DFT results

CaYNi₂As₂ (space group P3̄m1) was studied in DFT-r2SCAN, where its density of states at the Fermi energy equals 0.28 per eV per atom.

Within r2SCAN+rVV10, C₆H₈N₂O (space group P2₁/c) is found to have a nearest-neighbour bond length d(H–N) of 1.05 Å, a nearest-neighbour bond length d(C–H) of 1.09 Å, a nearest-neighbour bond length d(C–O) of 1.25 Å and a nearest-neighbour bond length d(C–N) of 1.31 Å.

Within DFT-HSE06, ZnBeSe2 (space group I-42d) is found to have a calculated E_gap of 3.61 eV.

Ca₂Y₃S₆ (space group C2/m) was studied in DFT-r2SCAN, where its Drude plasma energy ħΩ_p equals 2.79 eV, its √⟨v_F²⟩ equals 5.51 ×10⁵ m/s, its ρλ equals 35.3 ×10⁻¹⁶ Ω m², its ħω_p,min equals 2.55 eV, its maximum plasma frequency equals 2.96 eV and its product of bulk resistivity and mean free path (ρ0λ) along the optimal axis equals 31.7 ×10⁻¹⁶ Ω m².